{"compound": "hexagonal La2CuPaO6", "space_group": "P6_3/mmc", "system": "temperature: 300", "method": "Boltzmann equation in r2SCAN", "average κL at 300 K (BTE, r2SCAN) [W/(m·K)]": 7.78}
{"compound": "ZrSeS", "space_group": "P-3m1", "system": "temperature: 300", "method": "Boltzmann equation in r2SCAN+rVV10", "average κL at 300 K (BTE, r2SCAN) [W/(m·K)]": 8.89, "worst-direction phonon thermal conductivity kph at 300 K (Boltzmann transport, r2SCAN) [W/(m·K)]": 1.51, "κL,max/κL,min (r2SCAN+vdW, 300 K)": 8.3, "r2SCAN+vdW average phonon linewidth-to-frequency ratio at 300 K [%]": 3.2, "coherence fraction κC/(κP + κC) at 300 K from r2SCAN BTE calculations [%]": 1}
{"compound": "monoclinic Sc2GaO3(BO3)", "space_group": "C2/m", "system": "temperature: 300", "method": "Boltzmann equation in r2SCAN", "average κL at 300 K (BTE, r2SCAN) [W/(m·K)]": 8.18}
{"compound": "anatase TiO2", "system": "temperature: 300, grain: 20", "expt.": "TiO2 (anatase, I41/amd): thermal conductivity = 5.7 W/(m K) (300 nm polycrystalline sputtered film, through-thickness, electrical conductivity below 3 S/m, pulsed light heating thermoreflectance)", "method": "Boltzmann equation in r2SCAN", "average κL at 300 K (BTE, r2SCAN) [W/(m·K)]": 10.41, "worst-direction phonon thermal conductivity kph at 300 K (Boltzmann transport, r2SCAN) [W/(m·K)]": 7.29, "κL,max/κL,min at 300 K (r2SCAN, BTE)": 1.64, "mean phonon Γ/ω at 300 K (r2SCAN BTE) [%]": 3.8, "coherence fraction κC/(κP + κC) at 300 K from r2SCAN BTE calculations [%]": 6, "r2SCAN lattice thermal conductivity at 300 K for a grain size of 20 nm [W/(m·K)]": 5.3}
{"compound": "hexagonal NbSeCl", "space_group": "P6_3mc", "system": "temperature: 300", "method": "Boltzmann equation in r2SCAN+D4", "average κL at 300 K (BTE, r2SCAN) [W/(m·K)]": 28.56, "worst-direction phonon thermal conductivity kph at 300 K (Boltzmann transport, r2SCAN) [W/(m·K)]": 1.68, "coherence fraction κC/(κP + κC) at 300 K from r2SCAN BTE calculations [%]": 0.0}
{"compound": "rhombohedral NdCdOBr3", "space_group": "R-3m", "system": "temperature: 300", "method": "Boltzmann equation in r2SCAN+rVV10", "average κL at 300 K (BTE, r2SCAN) [W/(m·K)]": 3.60, "r2SCAN+vdW average phonon linewidth-to-frequency ratio at 300 K [%]": 2.8, "coherence fraction κC/(κP + κC) at 300 K from r2SCAN BTE calculations [%]": 3}
{"compound": "rhombohedral LiTaS2", "space_group": "R3m", "system": "temperature: 300", "method": "Boltzmann equation in r2SCAN", "average κL at 300 K (BTE, r2SCAN) [W/(m·K)]": 10.19}
{"compound": "tetragonal K2Cu2TiS4", "space_group": "P4_2/mcm", "method": "Boltzmann equation in r2SCAN", "average κL at 300 K (BTE, r2SCAN) [W/(m·K)]": 1.85}
{"compound": "La2YbS4", "space_group": "I-42d", "system": "temperature: 300", "method": "Boltzmann equation in r2SCAN", "average κL at 300 K (BTE, r2SCAN) [W/(m·K)]": 1.30}
{"compound": "rhombohedral Hg2Pt3O8", "space_group": "R-3m", "system": "temperature: 300", "method": "Boltzmann equation in r2SCAN", "average κL at 300 K (BTE, r2SCAN) [W/(m·K)]": 9.25, "r2SCAN phonon thermal conductivity κph in the direction of poorest heat conduction at 300 K [W/(m·K)]": 4.28, "r2SCAN anisotropy ratio (max/min) of the lattice thermal conductivity κL at 300 K": 2.7, "r2SCAN average phonon linewidth-to-frequency ratio at 300 K [%]": 0.9, "coherence fraction κC/(κP + κC) at 300 K from r2SCAN BTE calculations [%]": 4}
{"compound": "CaCrO4", "space_group": "I41/amd", "system": "temperature: 300", "method": "Boltzmann equation in r2SCAN", "average κL at 300 K (BTE, r2SCAN) [W/(m·K)]": 5.06}
{"compound": "hexagonal AlRhO3", "space_group": "P6_3/mmc", "system": "temperature: 300, grain: 20", "method": "Boltzmann equation in r2SCAN", "average κL at 300 K (BTE, r2SCAN) [W/(m·K)]": 85.26, "r2SCAN lattice thermal conductivity at 300 K for a grain size of 20 nm [W/(m·K)]": 17.1}
{"compound": "rhombohedral La2GeI2", "space_group": "R-3m", "system": "temperature: 300", "method": "Boltzmann equation in r2SCAN+D4", "average κL at 300 K (BTE, r2SCAN) [W/(m·K)]": 3.26}
{"compound": "orthorhombic BaNiO2", "space_group": "Cmcm", "system": "temperature: 300", "method": "Boltzmann equation in r2SCAN+rVV10", "average κL at 300 K (BTE, r2SCAN) [W/(m·K)]": 6.97}
{"compound": "NaBeSb", "space_group": "P63/mmc", "system": "temperature: 300, grain: 50", "method": "Boltzmann equation in r2SCAN", "average κL at 300 K (BTE, r2SCAN) [W/(m·K)]": 6.73, "r2SCAN lattice thermal conductivity at 300 K for a grain size of 50 nm [W/(m·K)]": 3.9}
{"compound": "rhombohedral LiTm2PS2", "space_group": "R3m", "system": "temperature: 300", "method": "Boltzmann equation in r2SCAN", "average κL at 300 K (BTE, r2SCAN) [W/(m·K)]": 7.23, "r2SCAN phonon thermal conductivity κph in the direction of poorest heat conduction at 300 K [W/(m·K)]": 2.98, "r2SCAN anisotropy ratio (max/min) of the lattice thermal conductivity κL at 300 K": 3.1, "r2SCAN average phonon linewidth-to-frequency ratio at 300 K [%]": 2.0, "coherence fraction κC/(κP + κC) at 300 K from r2SCAN BTE calculations [%]": 2}